{"formula": "a-InGaZnO4 model prepared by cooling at 3 K/ps", "case": "In atom (neighbours O at 2.08, 2.15, 2.19, 2.24 and 2.30 Å; nearest metal Zn at 3.08 Å; 2.65 Å from the defect) at interstitial H (charge +1; as a hydroxyl; nearest metals Zn at 2.4 Å, In at 2.6 Å, In at 2.7 Å, Zn at 2.9 Å and Zn at 3.0 Å)", "xc": "HSE06 on r2SCAN geometries", "remark": "such values missed their lab check, which had only other elements; a learned potential made the glass", "quadrupole coupling C_Q of ¹¹⁵In [MHz]": 212, "field-gradient asymmetry η": 0.81}